DFT results

Sr9Ni7O21 [R-3c]
functional: r²SCAN+U
remark: the magnetic order is undecided
total magnetic moment per atom: 0.00 μ_B/atom